Computed values

* non-crystalline Ga₂O₃, O atom (bonded to 3 Ga; 2.73 Å from the defect) at an O vacancy (charge 0; the missing O was bonded to 3 Ga; nearest metals Ga at 1.6 Å, Ga at 1.6 Å, Ga at 2.7 Å, Ga at 3.1 Å and Ga at 3.6 Å): LAK on r²SCAN geometries (remark: such values missed their lab check; a learned potential made the glass) electric quadrupole coupling constant C_Q of the O-17 nucleus 5.85 MHz
* wurtzite GaN (space group P63mc), Al on Ga's site next to interstitial N, charge 0, C1 symmetry, atom: the defect's N, with 1 N, 1 Al and 1 Ga as neighbours: r2SCAN meta-GGA largest principal self-force constant with all other atoms frozen 49.1 eV/Å², on-site force constant along the intermediate principal axis (all other atoms fixed) 23.8 eV/Å², self-force constant along the softest principal axis with the rest of the lattice frozen 3.51 eV/Å²
* reaction Rh(EtCp)(cod)* → Rh(cyclo[CH2CH2CHCHCH2CHCHCH])(EtCp)* + H* on Rh(211) precovered with 11.2 H per nm², 1.78 nm² cell, cod: 1,5-cyclooctadiene: harmonic transition-state theory on optB88-vdW//rev-vdW-DF2 (remark: the same calculation in rev-vdW-DF2 missed its lab check on clean surfaces' barriers; the barrier may be too high, as the path starts above the reactants' lowest state; may be too fast, as any rise to the separated fragments isn't counted) decadic logarithm of the reactive sticking coefficient at 300 °C in the absence of blocking by the layer 0.0
* AlN(0001), with three F for every four top Al atoms, In atom (bonded to 2 C, and to F of the surface) of intact adsorbed InMe3, coverage 1.00 per nm²: HSE06 ΔSCF on r²SCAN+rVV10 geometries (remark: not checked against measurements; the slab has an unscreened polarization field; partly dissociated, with a bond stretched by over 18%; at best metastable, as a reacted form is lower; a bond of the surface opens) XPS chemical shift of In 3d5/2 referenced to In bound to 3 C in gaseous In(CH3)3 1.79 eV
* bare Au(111) substrate, ordered monolayer of the phosphonic acid C11H25O4P (R-PO(OH)2 → RPO3H* + ½ H2, R = 11-hydroxyundecyl), 3.92 molecules per nm², 2 per cell: rev-vdW-DF2 (remark: this kind of calculation missed its lab check; such changes were mostly too negative; without the herringbone reconstruction) ΔWF upon coating 0.14 eV
* OsSi (space group No. 221), unsupported Ø 0.79 nm nanowire with [110] axial orientation, made, 16 atoms per repeat, as Os8Si8: RPBE on rescaled r²SCAN geometries (remark: not checked against measurements) energy per atom relative to the bulk crystal at 0 K 0.952 eV/atom, (E − E_bulk)/A at 0 K (A the nominal surface area) 2.32 J/m^2
* isolated neutral Lu–Pb atom pair, lowest electronic state found, the interaction energy over the bare nuclei's repulsion: scalar-relativistic r²SCAN (remark: not checked against measurements) interatomic screening function at 0.45 Å separation 0.0414, interatomic screening function at 0.5 Å separation 0.0322, interatomic screening function at 0.6 Å separation 0.0198, interatomic screening function at 0.7 Å separation 0.0127, interatomic screening function at 0.8 Å separation 0.00843, interatomic screening function at 0.9 Å separation 0.00569
* corundum (Al₂O₃), Hf–N defect pair (HfAl–NO), charge -1, spin 1/2, about C1 symmetry, nucleus: Al with 6 O at 1.81 to 1.99 Å, 3.58 Å from the atom with the most spin: r²SCAN on HSE06 geometries (remark: the isotropic part lacks core polarization) a_iso(²⁷Al) 21.7 MHz, ²⁷Al anisotropic hyperfine constant b (A∥ = a + 2b) 0.77 MHz